Computed values

Compound, Space group, Method, Remark, m_h* (harmonic average over directions) [m₀]
AgC2N3, No. 62, DFT-PBEsol, doubtful, 1.194